Relaxed structures from a DFT study of In on As's site near the interface of HfO2 on In-terminated InAs(001)

They can include metastable forms and reference structures, such as a clean host or a free molecule. Learned potentials proposed many of the starting structures, and made any amorphous part.

A periodic cell (As39H2Hf42In49O95, charge -2), relaxed in r2SCAN:
227
Lattice="12.2171 0 0 0 12.2171 0 -0.5656 0.4822 28.2393" pbc="T T T"
O 1.108 0.678 0.046
In 5.716 3.388 0.173
In 8.604 6.891 0.356
In 0.24 2.637 0.458
In 9.357 11.949 0.464
In 2.838 6.585 0.765
In 2.938 12.195 0.955
As 10.708 7.961 1.589
In 7.433 4.829 1.671
As 1.359 4.666 1.827
As 7.412 10.831 1.808
As 10.554 1.577 1.873
As 4.574 8.096 1.911
As 4.595 1.643 2.004
As 1.292 10.589 2.112
In 11.914 6.23 3.226
In 9.064 9.266 3.243
In 8.931 3.222 3.253
In 12.049 0.075 3.446
In 2.994 3.204 3.382
In 5.949 6.296 3.383
In 6.026 0.121 3.514
In 2.937 9.248 3.585
As 1.38 1.689 4.885
As 10.498 4.69 4.864
As 1.305 7.64 4.898
As 7.502 7.852 4.897
As 10.462 10.802 4.929
As 7.553 1.682 4.975
As 4.37 4.81 4.964
As 4.47 10.835 5.039
In 2.881 0.175 6.435
In 5.935 3.23 6.382
In 12.069 3.225 6.391
In 8.987 6.256 6.36
In 12.042 9.257 6.374
In 8.989 0.112 6.491
In 2.799 6.201 6.51
In 6.02 9.31 6.501
As 10.566 1.663 7.935
As 7.44 4.771 7.93
As 4.402 7.769 7.945
As 10.509 7.756 7.94
As 1.378 10.783 7.913
As 4.383 1.731 7.955
As 1.274 4.729 8.062
As 7.504 10.822 8.083
In 5.877 0.164 9.444
In 9.017 3.238 9.364
In -0.163 12.288 9.417
In 2.858 3.224 9.511
In 5.903 6.268 9.483
In 9.03 9.225 9.543
In 2.902 9.284 9.481
In 11.998 6.314 9.554
As 7.468 1.722 10.845
As 1.29 1.648 10.949
As 4.323 4.824 11.046
As 10.408 4.788 11.011
As 10.666 10.693 11.02
As 4.433 10.803 11.006
As 1.344 7.837 11.09
As 7.419 7.755 11.079
In 8.947 12.246 12.2
In 6.006 3.309 12.348
In 11.932 3.183 12.404
In 2.84 12.341 12.409
In 8.918 6.258 12.647
In 5.972 9.344 12.629
In 2.799 6.323 12.668
In -0.009 9.358 12.802
As 4.509 1.671 13.691
As 10.213 1.685 13.741
As 1.244 4.581 14.038
As 7.745 10.786 13.969
As 7.331 4.695 14.174
As 10.576 7.655 14.19
As 4.29 7.961 14.193
As 1.512 11.071 14.272
In 6.017 12.35 15.126
In 3.096 3.162 15.249
In 11.805 0.434 15.32
In 8.512 2.72 15.505
In 11.52 5.541 15.515
In 5.583 6.11 15.508
In 9.42 9.398 15.774
In 3.218 9.73 15.951
O 11.059 10.795 16.032
O 10.063 4.141 16.123
O 3.899 4.922 16.063
O 5.145 10.813 16.221
O 6.679 1.699 16.453
O 2.71 1.701 16.611
O -0.159 2.015 16.776
H 8.161 9.326 16.95
O 9.414 1.701 17.183
O 1.546 9.252 17.305
O 10.862 8.368 17.548
O 8.409 6.549 17.636
O 11.773 5.381 17.68
O 5.59 6.355 17.655
Hf -0.274 10.131 17.733
Hf 10.691 3.233 17.825
O 4.107 9.065 17.811
Hf 1.434 1.699 18.022
Hf 3.843 5.3 18.077
Hf 5.659 10.377 18.177
Hf 5.818 1.831 18.28
O 4.674 3.373 18.28
O 0.766 11.948 18.266
O 2.252 3.93 18.545
Hf 10.215 6.727 18.486
O 7.507 11.413 18.518
O 4.883 12.3 18.485
O 10.098 10.906 18.595
O 2.269 6.553 18.688
Hf 9.06 0.506 18.802
Hf 7.06 6.82 18.992
O 6.882 8.899 18.993
O 9.733 4.612 19.138
Hf 2.552 8.683 19.085
O 0.09 3.098 19.189
O 7.536 2.041 19.269
Hf 0.739 5.175 19.438
O 10.011 2.14 19.637
O 2.578 1.298 19.667
O 0.439 9.62 19.664
Hf 8.616 9.972 19.712
O 2.869 10.608 19.736
O 9.004 7.795 19.834
O 4.333 5.117 20.045
O 7.208 5.08 20.041
O 11.733 6.883 19.953
Hf 3.425 3.228 20.248
O 4.308 7.925 20.176
O 5.298 10.465 20.233
Hf 8.449 3.521 20.321
O 5.015 1.914 20.41
Hf 1.195 11.504 20.409
Hf 4.207 12.142 20.452
O 11.712 12.538 20.55
O 8.981 11.863 20.727
O 2.112 4.939 20.98
Hf 11.523 2.397 21.095
O 1.812 7.876 21.109
O 10.201 9.552 21.218
Hf -0.088 8.431 21.27
O -0.312 4.558 21.364
Hf 3.437 6.525 21.413
O 6.849 7.313 21.433
Hf 5.594 8.922 21.49
O 7.648 9.779 21.661
O 1.233 2.536 21.787
O 2.616 12.182 21.815
O 5.789 12.359 21.868
O 6.949 3.306 22
O 9.713 3.259 21.971
O 8.846 5.862 22.008
Hf 8.852 7.968 21.992
O 0.38 10.451 22.148
Hf 10.55 11.534 22.08
O 3.714 2.946 22.276
Hf 6.864 5.319 22.312
O 4.958 5.619 22.49
Hf 5.487 1.969 22.58
O 10.827 7.455 22.622
O 11.17 1.192 22.683
Hf 10.533 5.117 22.799
O 4.208 8.071 22.766
Hf 1.375 4.502 22.874
Hf 2.29 1.464 23.235
O 5.579 10.114 23.226
Hf 7.14 11.44 23.153
O 2.71 5.89 23.317
O 9.018 12.299 23.371
O 0.055 5.667 23.824
O 8.575 8.123 23.929
O 4.083 1.052 24.026
Hf 9.838 1.963 23.991
O 10.823 10.666 24.027
O 6.683 1.076 24.056
O 11.097 3.53 24.109
O 1.823 3.177 24.278
O 6.759 5.396 24.304
O 0.945 12.627 24.293
Hf 4.533 6.157 24.429
Hf 0.698 10.582 24.37
O 9.797 5.767 24.616
Hf 4.238 9.269 24.553
O 0.342 8.574 24.678
O 2.722 10.599 24.681
O 8.363 3.064 24.789
Hf 10.542 7.823 24.804
O 7.753 10.595 24.942
O 5.723 7.834 25.068
O 3.158 7.664 25.246
O 10.649 0.956 25.518
O 4.093 4.604 25.503
Hf 11.495 4.803 25.746
Hf 7.445 8.632 25.702
Hf 9.607 11.235 25.669
Hf 7.008 1.862 25.925
Hf 8.207 4.902 25.873
O 9.702 9.176 26.016
O 5.028 10.44 26.038
Hf 3.91 12.27 25.981
Hf 1.317 7.349 26.081
Hf 2.472 3.659 26.248
O 1.302 5.328 26.197
Hf 0.371 0.97 26.288
O 2.406 1.446 26.27
O 11.481 6.826 26.253
O 0.231 11.093 26.319
O 8.13 6.851 26.474
O 5.277 1.274 26.633
O 0.202 3.097 26.604
O 8.24 0.541 26.653
O 6.88 3.663 26.843
O 9.906 4.406 26.877
H 2.917 6.654 27.413
O 6.965 9.01 27.619
O 1.036 8.438 27.72
O 10.119 11.209 27.665
O 3.514 11.539 27.847
O 3.127 3.811 28.035
In -0.412 9.983 28.207
In 5.211 10.154 28.23

A periodic cell (As39H2Hf42In49O95, charge -1, net moment 1 μB), relaxed in r2SCAN:
227
Lattice="12.2171 0 0 0 12.2171 0 -0.5656 0.4822 28.2393" pbc="T T T"
O 0.941 0.722 0.041
In 5.713 3.422 0.146
In 12.123 2.727 0.293
In 8.582 6.975 0.38
In 9.308 11.927 0.462
In 2.876 0.079 0.826
In 2.763 6.522 0.763
As 10.714 7.977 1.588
In 7.4 4.885 1.685
As 1.235 4.626 1.756
As 7.375 10.806 1.814
As 10.418 1.603 1.894
As 4.582 1.654 1.942
As 4.533 8.05 1.862
As 1.308 10.649 2.055
In 11.892 6.219 3.214
In 9.073 9.285 3.231
In 2.924 3.192 3.271
In 12.028 0.108 3.404
In 8.834 3.24 3.368
In 5.966 0.111 3.477
In 5.86 6.434 3.504
In 2.901 9.257 3.553
As 1.372 1.694 4.854
As 10.488 4.69 4.874
As 4.344 4.761 4.895
As 1.285 7.64 4.866
As 7.545 7.865 4.916
As 10.467 10.817 4.907
As 7.483 1.636 4.992
As 4.443 10.816 5.016
In 2.857 0.166 6.415
In 5.9 3.215 6.392
In 12.068 3.211 6.386
In 8.992 6.234 6.398
In 12.034 9.258 6.362
In 2.805 6.215 6.468
In 5.994 9.315 6.503
In 8.989 12.319 6.487
As 4.353 1.715 7.949
As 10.556 1.661 7.926
As 7.412 4.76 7.926
As 4.393 7.76 7.933
As 10.51 7.76 7.938
As 1.364 10.779 7.901
As 1.288 4.731 8.027
As 7.499 10.812 8.07
In 9.005 3.232 9.362
In -0.175 12.284 9.415
In 5.869 12.375 9.435
In 2.844 3.222 9.509
In 5.89 6.265 9.489
In 12.009 6.308 9.54
In 9.024 9.22 9.546
In 2.89 9.282 9.474
As 7.46 1.713 10.837
As 1.28 1.645 10.942
As 4.313 4.817 11.042
As 10.409 4.785 10.993
As 10.66 10.689 11.017
As 4.427 10.796 10.995
As 1.341 7.832 11.083
As 7.413 7.75 11.074
In 8.943 12.243 12.202
In 6.001 3.303 12.344
In 11.927 3.183 12.402
In 2.836 12.339 12.402
In 8.921 6.255 12.639
In 5.968 9.342 12.628
In 2.796 6.322 12.67
In -0.01 9.354 12.801
As 4.504 1.667 13.687
As 10.212 1.683 13.739
As 1.243 4.579 14.035
As 7.741 10.783 13.968
As 7.333 4.692 14.164
As 10.575 7.652 14.186
As 4.291 7.957 14.192
As 1.513 11.067 14.266
In 6.015 12.35 15.125
In 3.099 3.164 15.247
In 11.807 0.432 15.318
In 8.515 2.722 15.504
In 11.523 5.542 15.516
In 5.589 6.107 15.508
In 9.423 9.397 15.773
In 3.225 9.728 15.951
O 11.065 10.792 16.03
O 10.068 4.141 16.123
O 3.906 4.92 16.068
O 5.147 10.813 16.222
O 6.681 1.701 16.448
O 2.721 1.706 16.615
O -0.153 2.011 16.776
H 8.165 9.323 16.95
O 9.418 1.703 17.181
O 1.556 9.251 17.306
O 8.415 6.548 17.644
O 10.868 8.366 17.551
O 11.778 5.38 17.683
O 5.601 6.351 17.656
Hf -0.267 10.127 17.73
Hf 10.698 3.233 17.824
O 4.118 9.059 17.811
Hf 1.441 1.699 18.021
Hf 3.854 5.302 18.08
Hf 5.667 10.375 18.177
Hf 5.824 1.83 18.276
O 4.682 3.375 18.291
O 0.775 11.946 18.266
Hf 10.222 6.726 18.49
O 7.516 11.41 18.516
O 4.892 12.299 18.486
O 2.263 3.93 18.551
O 10.106 10.905 18.595
O 2.277 6.552 18.687
Hf 9.067 0.505 18.796
Hf 7.066 6.819 18.998
O 6.891 8.897 19.002
O 9.736 4.608 19.141
Hf 2.565 8.68 19.084
O 0.097 3.098 19.189
O 7.541 2.041 19.267
Hf 0.75 5.175 19.437
O 10.017 2.137 19.636
O 2.584 1.294 19.668
O 0.449 9.62 19.665
Hf 8.626 9.972 19.712
O 2.882 10.604 19.738
O 9.011 7.791 19.843
O 11.742 6.882 19.957
O 4.344 5.121 20.054
O 7.217 5.084 20.061
Hf 3.438 3.23 20.245
O 4.322 7.92 20.179
O 5.313 10.468 20.236
Hf 8.452 3.518 20.319
O 5.024 1.914 20.415
Hf 1.205 11.505 20.398
Hf 4.217 12.141 20.452
O 11.719 12.538 20.549
O 8.988 11.862 20.725
O 2.121 4.944 20.986
Hf 11.528 2.394 21.091
O 1.825 7.872 21.112
O 10.211 9.552 21.219
Hf -0.074 8.43 21.267
O -0.306 4.554 21.366
Hf 3.453 6.526 21.423
O 6.861 7.315 21.454
Hf 5.604 8.923 21.491
O 7.66 9.782 21.672
O 1.24 2.541 21.781
O 2.626 12.177 21.815
O 5.789 12.362 21.883
O 6.956 3.306 22.015
O 9.715 3.254 21.974
O 8.858 5.867 22.025
Hf 8.863 7.973 21.995
Hf 10.557 11.533 22.073
O 0.386 10.459 22.15
O 3.72 2.949 22.277
Hf 6.884 5.319 22.332
O 4.98 5.629 22.517
Hf 5.492 1.976 22.585
O 10.838 7.458 22.628
O 11.188 1.188 22.688
Hf 10.547 5.118 22.793
O 4.21 8.082 22.767
Hf 1.394 4.494 22.874
Hf 2.293 1.463 23.215
O 5.588 10.117 23.227
Hf 7.145 11.442 23.152
O 2.727 5.883 23.331
O 9.022 12.304 23.367
O 0.069 5.671 23.812
O 8.594 8.104 23.943
O 4.072 1.061 24.049
Hf 9.836 1.968 23.971
O 10.823 10.661 24.026
O 6.687 1.087 24.069
O 11.107 3.533 24.098
O 0.976 0.423 24.314
O 1.849 3.171 24.285
O 6.808 5.378 24.337
Hf 0.703 10.596 24.361
Hf 4.533 6.152 24.451
Hf 4.248 9.274 24.547
O 9.819 5.757 24.645
O 0.362 8.587 24.676
O 2.722 10.591 24.686
O 8.387 3.066 24.827
Hf 10.568 7.837 24.799
O 7.764 10.584 24.938
O 5.74 7.835 25.065
O 3.18 7.665 25.256
O 10.632 0.966 25.514
O 4.117 4.59 25.524
Hf 11.545 4.822 25.712
Hf 7.466 8.62 25.691
Hf 9.61 11.234 25.666
Hf 7.009 1.871 25.937
Hf 8.241 4.903 25.889
O 9.715 9.171 26.022
O 5.03 10.465 26.029
Hf 3.908 12.281 25.976
Hf 1.334 7.372 26.083
O 1.332 5.345 26.162
O 11.505 6.836 26.247
Hf 0.342 0.986 26.293
Hf 2.474 3.655 26.264
O 0.204 11.101 26.312
O 2.398 1.44 26.381
O 8.125 6.835 26.53
O 5.267 1.3 26.638
O 0.228 3.118 26.559
O 8.22 0.532 26.654
O 6.924 3.674 26.897
O 9.995 4.37 26.94
H 2.897 6.668 27.415
O 6.963 9.04 27.603
O 1.032 8.448 27.728
O 10.092 11.208 27.672
O 3.505 11.53 27.845
O 3.12 3.894 28.05
In -0.416 9.999 28.188
In 5.201 10.173 28.205

A periodic cell (As39H2Hf42In49O95, charge -1, net moment 1 μB), relaxed in r2SCAN:
227
Lattice="12.2171 0 0 0 12.2171 0 -0.5656 0.4822 28.2393" pbc="T T T"
O 1.029 0.693 0.052
In 5.71 3.408 0.136
In 0.11 2.66 0.402
In 8.584 6.966 0.371
In 9.342 11.945 0.454
In 2.809 6.53 0.745
In 2.917 0.022 0.885
As 10.726 7.962 1.577
In 7.404 4.868 1.676
As 1.31 4.641 1.8
As 7.407 10.817 1.808
As 10.472 1.608 1.887
As 4.561 8.061 1.866
As 4.611 1.638 1.956
As 1.306 10.612 2.076
In 11.911 6.22 3.218
In 9.095 9.282 3.222
In 2.98 3.183 3.309
In 12.041 0.094 3.422
In 8.868 3.241 3.355
In 6.007 0.107 3.49
In 5.887 6.434 3.5
In 2.925 9.242 3.568
As 1.395 1.685 4.86
As 10.511 4.687 4.875
As 4.386 4.765 4.916
As 1.306 7.628 4.879
As 7.57 7.865 4.915
As 10.482 10.803 4.918
As 7.521 1.639 4.994
As 4.467 10.814 5.019
In 2.88 0.159 6.422
In -0.129 3.204 6.389
In 5.936 3.209 6.403
In 9.012 6.231 6.397
In 12.055 9.25 6.371
In 2.826 6.205 6.481
In 6.014 9.308 6.505
In 9.009 12.313 6.495
As 10.575 1.657 7.931
As 7.437 4.76 7.934
As 4.411 7.757 7.939
As 10.527 7.755 7.943
As 1.383 10.775 7.907
As 4.374 1.713 7.951
As 1.303 4.723 8.034
As 7.514 10.808 8.074
In 9.024 3.227 9.369
In -0.158 12.279 9.42
In 5.883 12.37 9.441
In 2.861 3.215 9.514
In 5.906 6.26 9.495
In 12.022 6.303 9.546
In 2.905 9.277 9.481
In 9.038 9.215 9.551
As 7.473 1.711 10.84
As 1.293 1.642 10.946
As 4.324 4.815 11.045
As 10.422 4.783 10.999
As 10.671 10.687 11.021
As 4.438 10.793 11.001
As 7.425 7.748 11.079
As 1.352 7.83 11.087
In 8.952 12.239 12.206
In 6.01 3.299 12.346
In 11.937 3.178 12.405
In 2.845 12.334 12.408
In 8.929 6.251 12.644
In 5.977 9.338 12.634
In 2.805 6.317 12.674
In -0.003 9.35 12.806
As 4.511 1.664 13.689
As 10.216 1.684 13.741
As 1.248 4.576 14.037
As 7.749 10.78 13.971
As 7.336 4.69 14.166
As 10.58 7.649 14.19
As 4.295 7.957 14.194
As 1.514 11.067 14.269
In 6.021 12.346 15.127
In 3.102 3.159 15.249
In 11.806 0.433 15.323
In 8.514 2.719 15.506
In 11.525 5.537 15.517
In 5.59 6.106 15.509
In 9.425 9.39 15.782
In 3.221 9.729 15.952
O 11.062 10.794 16.032
O 10.065 4.14 16.123
O 3.905 4.919 16.064
O 5.146 10.811 16.221
O 6.68 1.699 16.45
O 2.714 1.702 16.613
O -0.157 2.015 16.778
H 8.159 9.327 16.95
O 9.415 1.701 17.184
O 1.548 9.253 17.307
O 10.86 8.37 17.549
O 8.409 6.55 17.639
O 11.773 5.381 17.683
O 5.593 6.352 17.655
Hf -0.272 10.131 17.733
Hf 10.692 3.234 17.827
O 4.11 9.063 17.812
Hf 1.436 1.704 18.022
Hf 3.845 5.301 18.077
Hf 5.661 10.376 18.177
Hf 5.819 1.831 18.278
O 4.674 3.373 18.286
O 0.766 11.95 18.268
O 2.254 3.929 18.548
Hf 10.215 6.726 18.487
O 7.509 11.412 18.52
O 4.885 12.3 18.486
O 10.099 10.907 18.598
O 2.269 6.552 18.689
Hf 9.061 0.507 18.802
Hf 7.06 6.82 18.994
O 6.884 8.898 18.999
O 9.731 4.612 19.141
Hf 2.556 8.683 19.085
O 0.089 3.101 19.193
O 7.535 2.042 19.269
Hf 0.742 5.176 19.439
O 10.01 2.14 19.639
O 2.576 1.296 19.67
O 0.44 9.623 19.666
Hf 8.618 9.973 19.713
O 2.872 10.607 19.739
O 9.005 7.793 19.84
O 4.334 5.12 20.049
O 11.735 6.883 19.955
O 7.208 5.082 20.052
Hf 3.43 3.231 20.246
O 4.31 7.923 20.177
O 5.302 10.467 20.234
Hf 8.447 3.521 20.321
O 5.016 1.915 20.413
Hf 1.197 11.509 20.402
Hf 4.209 12.142 20.452
O 11.71 12.54 20.555
O 8.979 11.864 20.732
O 2.112 4.94 20.986
Hf 11.52 2.398 21.096
O 1.814 7.874 21.112
O 10.202 9.554 21.221
Hf -0.085 8.431 21.267
O -0.314 4.559 21.373
Hf 3.439 6.526 21.418
O 6.851 7.314 21.443
Hf 5.596 8.922 21.488
O 7.651 9.779 21.667
O 1.229 2.541 21.788
O 2.617 12.181 21.817
O 5.786 12.362 21.876
O 6.948 3.307 22.009
O 9.708 3.257 21.977
O 8.846 5.864 22.02
Hf 8.853 7.969 21.992
Hf 10.55 11.535 22.078
O 0.38 10.458 22.151
O 3.712 2.945 22.278
Hf 6.867 5.32 22.319
O 4.961 5.621 22.502
Hf 5.486 1.974 22.582
O 10.829 7.457 22.625
O 11.171 1.193 22.69
Hf 10.533 5.118 22.802
O 4.207 8.075 22.767
Hf 1.377 4.501 22.878
Hf 7.139 11.441 23.147
Hf 2.287 1.466 23.22
O 5.581 10.115 23.224
O 2.713 5.887 23.328
O 9.018 12.296 23.38
O 0.055 5.669 23.829
O 8.58 8.113 23.938
O 4.072 1.058 24.04
Hf 9.828 1.967 23.984
O 10.823 10.659 24.031
O 6.68 1.082 24.064
O 11.088 3.535 24.117
O 0.957 0.419 24.306
O 1.829 3.175 24.286
O 6.771 5.392 24.32
Hf 4.532 6.154 24.439
Hf 0.703 10.589 24.357
Hf 4.241 9.272 24.546
O 9.797 5.772 24.634
O 0.353 8.582 24.674
O 2.722 10.599 24.68
O 8.363 3.067 24.815
Hf 10.556 7.835 24.797
O 7.752 10.588 24.939
O 5.727 7.837 25.068
O 3.167 7.665 25.25
O 10.637 0.959 25.517
O 4.1 4.599 25.521
Hf 11.502 4.815 25.741
Hf 7.452 8.627 25.687
Hf 9.602 11.233 25.659
Hf 7.002 1.867 25.932
Hf 8.216 4.909 25.881
O 9.703 9.173 26.02
O 5.03 10.459 26.026
Hf 3.904 12.28 25.968
Hf 1.323 7.357 26.071
O 1.306 5.334 26.192
Hf 0.352 0.975 26.287
O 2.398 1.444 26.332
Hf 2.466 3.658 26.255
O 11.488 6.839 26.25
O 0.229 11.096 26.317
O 8.103 6.842 26.521
O 5.264 1.29 26.638
O 0.201 3.105 26.592
O 8.223 0.536 26.653
O 6.889 3.672 26.883
O 9.926 4.407 26.908
H 2.927 6.652 27.401
O 6.969 9.044 27.607
O 1.045 8.433 27.721
O 10.113 11.212 27.664
O 3.513 11.525 27.842
O 3.117 3.853 28.046
In -0.403 9.99 28.178
In 5.22 10.184 28.201

A periodic cell (As39H2Hf42In49O95), relaxed in r2SCAN:
227
Lattice="12.2171 0 0 0 12.2171 0 -0.5656 0.4822 28.2393" pbc="T T T"
In 12.096 2.741 0.216
In 5.253 2.526 0.402
In 8.322 6.815 0.405
In 9.295 12.029 0.48
In 2.681 6.51 0.773
In 2.614 11.975 0.844
In 7.285 4.256 0.859
As 10.488 7.813 1.558
As 1.129 4.642 1.739
As 4.494 8.037 1.816
As 7.345 10.866 1.794
As 10.471 1.625 1.911
As 1.018 10.335 1.987
As 4.111 1.247 2.304
In 8.712 3.297 3.14
In 11.782 6.187 3.236
In 9.01 9.288 3.179
In 2.691 3.193 3.316
In 12.007 12.223 3.36
In 2.808 9.227 3.523
In 5.656 6.558 3.611
In 5.964 12.217 3.599
As 10.359 4.618 4.82
As 4.323 4.671 4.835
As 1.251 1.621 4.894
As 7.488 1.662 4.915
As 1.23 7.583 4.853
As 7.532 7.811 4.879
As 10.413 10.768 4.888
As 4.37 10.714 5.05
In 2.814 0.131 6.421
In 5.902 3.155 6.389
In 11.931 3.154 6.376
In 2.765 6.156 6.44
In 8.959 6.172 6.401
In 11.989 9.217 6.351
In 8.934 12.301 6.443
In 5.935 9.221 6.521
As 10.475 1.61 7.943
As 4.325 1.684 7.929
As 7.366 4.729 7.931
As 4.338 7.681 7.94
As 10.471 7.72 7.922
As 1.317 10.742 7.892
As 1.233 4.667 7.976
As 7.459 10.767 8.021
In 8.961 3.208 9.381
In 5.847 12.337 9.415
In 12.007 12.255 9.413
In 2.808 3.196 9.487
In 5.856 6.226 9.512
In 11.995 6.276 9.516
In 8.994 9.198 9.528
In 2.854 9.252 9.465
As 7.425 1.675 10.838
As 1.256 1.62 10.927
As 4.275 4.779 11.042
As 10.398 4.765 10.982
As 10.629 10.662 11.008
As 4.405 10.766 10.975
As 7.392 7.732 11.063
As 1.315 7.804 11.073
In 8.929 12.225 12.206
In 5.975 3.275 12.344
In 11.923 3.171 12.398
In 2.827 12.323 12.385
In 8.918 6.25 12.629
In 5.96 9.334 12.622
In 2.783 6.313 12.669
In -0.021 9.345 12.794
As 4.483 1.649 13.69
As 10.214 1.669 13.731
As 1.242 4.572 14.034
As 7.732 10.767 13.973
As 7.327 4.682 14.142
As 10.566 7.655 14.181
As 4.29 7.948 14.188
As 1.518 11.053 14.256
In 6.02 12.355 15.123
In 11.828 0.44 15.311
In 3.111 3.18 15.252
In 8.538 2.74 15.49
In 11.538 5.566 15.514
In 5.609 6.113 15.507
In 9.446 9.404 15.788
In 3.254 9.73 15.955
O 11.091 10.798 16.028
O 10.091 4.157 16.115
O 3.934 4.922 16.086
O 5.155 10.831 16.241
O 6.694 1.713 16.438
O 2.776 1.733 16.641
O -0.117 2.018 16.774
H 8.19 9.339 16.965
O 9.446 1.728 17.165
O 1.597 9.271 17.313
O 10.902 8.383 17.558
O 11.804 5.402 17.686
O 5.645 6.367 17.66
O 8.445 6.582 17.663
Hf -0.233 10.145 17.728
Hf 10.732 3.251 17.812
O 4.161 9.062 17.823
Hf 1.478 1.715 18.028
Hf 3.9 5.326 18.095
Hf 5.69 10.397 18.194
Hf 5.852 1.843 18.265
O 4.727 3.399 18.327
O 0.819 11.962 18.266
Hf 10.254 6.751 18.506
O 7.544 11.431 18.504
O 4.922 12.319 18.508
O 2.31 3.952 18.571
O 10.138 10.923 18.583
O 2.322 6.576 18.687
Hf 9.095 0.523 18.771
Hf 7.098 6.855 19.012
O 6.925 8.924 19.021
O 9.757 4.625 19.136
Hf 2.608 8.704 19.092
O 0.134 3.121 19.175
O 7.567 2.062 19.252
Hf 0.796 5.201 19.426
O 10.051 2.153 19.623
O 2.617 1.305 19.683
O 0.498 9.65 19.659
Hf 8.658 10.004 19.721
O 2.941 10.623 19.754
O 9.043 7.813 19.874
O 11.783 6.904 19.961
O 7.262 5.129 20.105
O 4.389 5.153 20.077
O 4.379 7.951 20.209
Hf 3.485 3.256 20.256
Hf 8.475 3.537 20.302
O 5.376 10.509 20.269
O 5.062 1.933 20.449
Hf 1.262 11.537 20.389
Hf 4.272 12.172 20.482
O 11.776 0.354 20.552
O 9.033 11.897 20.695
O 2.169 4.987 20.989
Hf 11.566 2.423 21.073
O 1.867 7.897 21.113
O 10.251 9.589 21.204
O -0.257 4.573 21.346
Hf -0.031 8.465 21.256
Hf 3.498 6.566 21.447
O 6.905 7.368 21.512
Hf 5.647 8.967 21.529
O 7.706 9.832 21.71
O 1.283 2.561 21.779
O 2.682 12.199 21.837
O 9.736 3.307 21.949
O 5.84 12.403 21.949
O 6.993 3.333 22.045
Hf 8.898 8.039 22.028
Hf 10.579 11.57 22.046
O 8.89 5.937 22.082
O 0.434 10.485 22.137
O 3.757 2.988 22.304
Hf 6.932 5.355 22.349
O 5.034 5.693 22.549
Hf 5.529 2.021 22.625
O 10.888 7.505 22.622
O 11.18 1.236 22.668
Hf 10.601 5.167 22.756
O 4.221 8.156 22.798
Hf 1.453 4.517 22.858
Hf 2.323 1.483 23.22
O 5.642 10.147 23.28
Hf 7.161 11.501 23.258
O 9.028 12.353 23.34
O 2.785 5.903 23.363
O 0.126 5.7 23.773
Hf 9.811 2.031 23.916
O 8.698 8.2 24.009
O 10.832 10.662 23.967
O 4.108 1.112 24.09
O 11.106 3.577 24.07
O 6.688 1.131 24.189
O 0.96 0.442 24.252
O 1.842 3.186 24.284
Hf 0.723 10.625 24.318
O 6.847 5.425 24.375
Hf 4.591 6.18 24.49
O 9.902 5.812 24.63
O 0.455 8.606 24.645
Hf 4.271 9.336 24.573
O 2.74 10.647 24.747
O 8.378 3.14 24.816
Hf 10.668 7.884 24.782
O 7.873 10.612 25.024
O 5.799 7.9 25.073
O 3.269 7.701 25.312
O 10.613 1.04 25.478
O 4.169 4.614 25.569
Hf 11.631 4.844 25.664
Hf 7.498 8.651 25.72
Hf 9.72 11.308 25.666
Hf 8.377 5 25.854
Hf 7.054 2.04 26.022
O 5.092 10.584 26.03
Hf 3.975 12.391 26.008
O 1.4 5.366 26.12
Hf 1.4 7.393 26.068
O 10.001 9.237 26.124
Hf 0.343 1.017 26.231
Hf 2.511 3.675 26.236
O 11.585 6.855 26.218
O 0.048 11.133 26.22
O 2.399 1.426 26.298
O 0.254 3.126 26.518
O 8.217 6.908 26.532
O 8.197 0.658 26.686
O 5.225 1.585 26.798
O 10.114 4.429 26.936
O 7.303 3.784 27.096
H 2.88 6.66 27.453
O 6.902 8.996 27.63
O 1.002 8.45 27.711
O 10.01 11.264 27.694
O 3.516 11.578 27.845
In 11.482 9.738 27.964
O 2.843 3.709 28.119
O 0.336 1.164 28.213
In 5.212 10.213 28.198
